Computed values

compound, case, theory, remark, result
amorphous InGaO_x (In/Ga = 1/5), "Ga atom (bonded to 6 O; to 5 O without the defect; 2.62 Å from the defect) at an O vacancy holding two H (charge +2; as one H on metal and a hydroxyl; the missing O was bonded to 1 In and 2 Ga; nearest metals Ga at 1.8 Å, Ga at 1.9 Å, In at 2.5 Å, Ga at 3.2 Å and Ga at 3.6 Å)", r²SCAN, such values missed their lab check; a learned potential made the glass, ⁷¹Ga quadrupole coupling constant (C_Q) 14.3 MHz; EFG asymmetry parameter η 0.63
a-In–Ga–Zn–O with cation ratio In:Ga:Zn = 1:4:1, "Ga atom (bonded to 4 O; 3.32 Å from the defect) at interstitial H (charge -1; as a hydroxyl; nearest metals Zn at 2.7 Å, In at 2.7 Å, In at 3.1 Å, Zn at 3.2 Å and Ga at 3.3 Å)", r²SCAN, "such values missed their lab check; a learned potential made the glass; metals trap two of the electrons, and in HSE06 such forms are almost never as stable as charge +1", ⁷¹Ga quadrupole coupling constant (C_Q) 22.5 MHz; EFG asymmetry parameter η 0.78
amorphous In-Ga-Zn oxide (In:Ga:Zn = 2:1:1), "Ga atom (bonded to 5 O; 3.46 Å from the defect) at interstitial H (charge +1; as a hydroxyl; nearest metals Ga at 2.4 Å, Ga at 2.6 Å, Ga at 2.8 Å, In at 3.1 Å and Zn at 3.1 Å)", r²SCAN, such values missed their lab check; a learned potential made the glass, ⁷¹Ga quadrupole coupling constant (C_Q) 20.7 MHz; EFG asymmetry parameter η 0.62
amorphous GaZnO_x (Ga/Zn = 1/5), "Ga atom (bonded to 4 O; 3.04 Å from the defect) at an O vacancy holding one H (charge +1; as H on metal; the missing O was bonded to 1 Ga and 3 Zn; nearest metals Zn at 1.7 Å, Zn at 2.1 Å, Zn at 2.2 Å, Ga at 3.0 Å and Zn at 3.4 Å)", LAK on r2SCAN geometries, such values missed their lab check; a learned potential made the glass, ⁷¹Ga quadrupole coupling constant (C_Q) 24.7 MHz
amorphous In-Ga-Zn oxide (In:Ga:Zn = 1:3:6), "Ga atom (with a share of the trapped electrons; neighbours O at 1.86, 1.90 and 1.98 Å; nearest metal Ga at 2.43 Å; 1.47 Å from the defect) at an O vacancy (charge 0; the missing O was bonded to 2 Ga and 1 Zn; nearest metals Ga at 1.5 Å, Ga at 1.6 Å, Zn at 2.4 Å, Ga at 3.3 Å and Zn at 3.5 Å)", HSE06 on r2SCAN geometries, such values missed their lab check; a learned potential made the glass, ⁷¹Ga quadrupole coupling constant (C_Q) -22.5 MHz; EFG asymmetry parameter η 0.74
amorphous GaZnO_x (Ga/Zn = 2/1), "Ga atom (neighbours O at 1.83, 1.85, 1.88 and 1.91 Å; nearest metal Ga at 2.90 Å; 1.93 Å from the defect) at an O vacancy (charge +2; the missing O was bonded to 2 Ga and 1 Zn; nearest metals Zn at 1.9 Å, Ga at 1.9 Å, Ga at 3.0 Å, Zn at 3.3 Å and Ga at 3.5 Å)", r²SCAN, such values missed their lab check; a learned potential made the glass, ⁷¹Ga quadrupole coupling constant (C_Q) 18.5 MHz; EFG asymmetry parameter η 0.20
amorphous In-Ga-Zn oxide (In:Ga:Zn = 2:1:2), "Ga atom (bonded to 4 O at 1.83 to 1.88 Å), defect-free, quenched sample 7", HSE06 on r2SCAN geometries, such values missed their lab check; a learned potential made the glass, ⁷¹Ga quadrupole coupling constant (C_Q) 17.2 MHz
amorphous GaZnO_x (Ga/Zn = 1/1), "Ga atom (bonded to 4 O at 1.84 to 1.92 Å), sample 4, generated by quenching, no defect introduced", HSE06 on r2SCAN geometries, such values missed their lab check; a learned potential made the glass, ⁷¹Ga quadrupole coupling constant (C_Q) 15.6 MHz
amorphous In-Ga oxide (In:Ga = 2:1), "Ga atom (bonded to 5 O at 1.88 to 1.96 Å), defect-free, quenched sample 5", r²SCAN, such values missed their lab check; a learned potential made the glass, ⁷¹Ga quadrupole coupling constant (C_Q) 23.7 MHz; EFG asymmetry parameter η 0.32
amorphous In-Ga-Zn oxide (In:Ga:Zn = 3:1:2), "Ga atom (bonded to 4 O; 3.24 Å from the defect) at interstitial H (charge +1; as a hydroxyl; nearest metals Zn at 2.3 Å, Zn at 2.5 Å, Zn at 2.8 Å, Ga at 3.1 Å and Zn at 3.1 Å)", LAK on r2SCAN geometries, such values missed their lab check; a learned potential made the glass, ⁷¹Ga quadrupole coupling constant (C_Q) 22.3 MHz
amorphous GaZnO_x (Ga/Zn = 5/1), "Ga atom (bonded to 5 O; to 4 O without the defect; 3.32 Å from the defect) at interstitial H (charge -1; as a hydroxyl; nearest metals Ga at 2.2 Å, Zn at 2.5 Å, Ga at 2.5 Å, Ga at 2.7 Å and Ga at 3.1 Å)", HSE06 on r2SCAN geometries, such values missed their lab check; a learned potential made the glass; metals trap two of the electrons; includes a lasting rearrangement of the glass, ⁷¹Ga quadrupole coupling constant (C_Q) 10.2 MHz
reduced-density amorphous InGaZnO4 (ρ = 5.24 g cm⁻³), "Ga atom (bonded to 4 O; 3.21 Å from the defect) at an O vacancy (charge +2; the missing O was bonded to 1 In and 2 Ga; nearest metals Ga at 2.0 Å, In at 2.6 Å, Zn at 2.8 Å, Ga at 2.8 Å and Ga at 3.2 Å)", LAK on r2SCAN geometries, such values missed their lab check; a learned potential made the glass; includes a lasting rearrangement of the glass, ⁷¹Ga quadrupole coupling constant (C_Q) 8.1 MHz
amorphous GaZnO_x (Ga/Zn = 1/2), "Ga atom (bonded to 4 O; 3.47 Å from the defect) at an O vacancy with one H 4.0 Å away (charge -1; as H on metal; the missing O was bonded to 1 Ga and 2 Zn; the metals nearest to the vacant site are Zn at 1.4 Å, Zn at 1.7 Å, Ga at 2.1 Å, Ga at 3.1 Å and Zn at 3.2 Å)", r²SCAN, "such values missed their lab check; a learned potential made the glass; metals trap two of the electrons, and in HSE06 such forms are almost never as stable as charge +1", ⁷¹Ga quadrupole coupling constant (C_Q) 15.9 MHz; EFG asymmetry parameter η 0.81
a-In–Ga–Zn–O with cation ratio In:Ga:Zn = 1:3:2, "Ga atom (bonded to 4 O; 2.81 Å from the defect) at an O vacancy holding one H (charge +1; as H on metal; the missing O was bonded to 2 In and 1 Ga; nearest metals In at 1.9 Å, In at 2.1 Å, Ga at 2.8 Å, Zn at 3.3 Å and Ga at 3.4 Å)", HSE06 on r2SCAN geometries, such values missed their lab check; a learned potential made the glass, ⁷¹Ga quadrupole coupling constant (C_Q) 28.7 MHz
amorphous In-Ga oxide (In:Ga = 1:2), "Ga atom (bonded to 4 O at 1.81 to 1.92 Å) (the higher in coupling of 2 such), defect-free, quenched sample 6", r²SCAN, such values missed their lab check; a learned potential made the glass, ⁷¹Ga quadrupole coupling constant (C_Q) 19.9 MHz; EFG asymmetry parameter η 0.83
amorphous In-Ga-Zn oxide (In:Ga:Zn = 1:1:4), "Ga atom (bonded to 4 O at 1.81 to 1.85 Å), defect-free, quenched sample 6", HSE06 on r2SCAN geometries, such values missed their lab check; a learned potential made the glass, ⁷¹Ga quadrupole coupling constant (C_Q) 15.5 MHz
amorphous Ga2O3, "Ga atom (bonded to 4 O at 1.80 to 1.90 Å) (the lower in coupling of 2 such), defect-free, quenched sample 8", HSE06 on r2SCAN geometries, "such values missed their lab check; a learned potential made the glass; the sign means little, as η is near 1", ⁷¹Ga quadrupole coupling constant (C_Q) 19.4 MHz
a-In–Ga–Zn–O with cation ratio In:Ga:Zn = 2:3:1, "Ga atom (bonded to 4 O at 1.83 to 1.88 Å) (the 5th highest in coupling of 5 such), sample 3, generated by quenching, no defect introduced", HSE06 on r2SCAN geometries, such values missed their lab check; a learned potential made the glass, ⁷¹Ga quadrupole coupling constant (C_Q) -11.7 MHz
a-In–Ga–Zn–O with cation ratio In:Ga:Zn = 2:1:3, "Ga atom (bonded to 4 O; to 5 O without the defect; 2.44 Å from the defect) at an O vacancy (charge +2; the missing O was bonded to 2 Ga and 2 Zn; nearest metals Ga at 2.1 Å, Zn at 2.2 Å, Zn at 2.4 Å, Ga at 2.4 Å and Zn at 3.2 Å)", r²SCAN, such values missed their lab check; a learned potential made the glass, ⁷¹Ga quadrupole coupling constant (C_Q) 30.3 MHz; EFG asymmetry parameter η 0.53
a-In–Ga–Zn–O with cation ratio In:Ga:Zn = 4:1:1, "Ga atom (bonded to 5 O; to 4 O without the defect; 2.29 Å from the defect) at interstitial H (charge +1; as a hydroxyl; nearest metals Ga at 2.3 Å, Ga at 2.6 Å, In at 2.7 Å, Zn at 3.2 Å and In at 3.2 Å)", HSE06 on r2SCAN geometries, such values missed their lab check; a learned potential made the glass, ⁷¹Ga quadrupole coupling constant (C_Q) 18.2 MHz
amorphous InGaO_x (In/Ga = 3/1), "Ga atom (bonded to 4 O at 1.81 to 1.86 Å) (the 3rd highest in coupling of 3 such), sample 7, generated by quenching, no defect introduced", r²SCAN, such values missed their lab check; a learned potential made the glass, ⁷¹Ga quadrupole coupling constant (C_Q) -11.8 MHz; EFG asymmetry parameter η 0.41
amorphous In-Ga-Zn oxide (In:Ga:Zn = 1:2:1), "Ga atom (bonded to 4 O at 1.81 to 1.93 Å), defect-free, quenched sample 7", HSE06 on r2SCAN geometries, such values missed their lab check; a learned potential made the glass, ⁷¹Ga quadrupole coupling constant (C_Q) 19.8 MHz
amorphous InGaO_x (In/Ga = 1/1), "Ga atom (bonded to 4 O; 3.38 Å from the defect) at an O vacancy holding two H (charge 0; as two H on metals; the missing O was bonded to 3 Ga; nearest metals Ga at 1.6 Å, Ga at 2.1 Å, Ga at 2.4 Å, In at 3.3 Å and Ga at 3.4 Å)", LAK on r2SCAN geometries, such values missed their lab check; a learned potential made the glass; includes a lasting rearrangement of the glass, ⁷¹Ga quadrupole coupling constant (C_Q) 13.2 MHz